First-principles data

SiO$_{2}$ (amorphous, OH surface density 4.1/nm²), etch step (*O)2SiF2 + PF5(g) → (*O)SiF3 + *OPF4 (PF5 breaking the Si-O back bond; once the site has reacted with 1 HF), at the Si that starts bonded to F at 1.57, F at 1.58, O at 1.59 and O at 1.61 Å, whose 1.59 Å bond breaks, 1.45 nm² cell / transition-state theory on HSE06-D3(BJ)//r2SCAN+rVV10 with a ωB97M-V cluster correction (remark: r2SCAN+rVV10 missed its lab check on barriers; one patch of a glass that a learned potential made; one site of one small amorphous model; the surface is metastable, as it has a lower form) / common logarithm of the rate in s⁻¹ per empty site for crossing the barrier from the gas at 1 Torr and 25 °C -14.4 / common logarithm of the rate in s⁻¹ per empty site for crossing the barrier from the gas at 1 Torr and 250 °C -8.3 / common logarithm of the rate in s⁻¹ per empty site for crossing the barrier from the gas at 1 Torr and 600 °C -4.9 / log₁₀[k(25 °C)/s⁻¹] for reaction from the adsorbed complex -11.2 / log₁₀[k(250 °C)/s⁻¹] for reaction from the adsorbed complex -1.8 / log₁₀[k(600 °C)/s⁻¹] for reaction from the adsorbed complex 3.2
hexagonal LuRh$_{3}$B$_{2}$ (space group P6/mmm, hexagonal), r2SCAN structure / PBEsol / specific Sharvin conductance, (0001) plane 0.978 ×10¹⁵ S/m² / specific Sharvin conductance, (10$\bar{1}$0) plane 0.317 ×10¹⁵ S/m² / specific Sharvin conductance, (11$\bar{2}$0) plane 0.321 ×10¹⁵ S/m² / specific Sharvin conductance, (10$\bar{1}$1) plane 0.834 ×10¹⁵ S/m²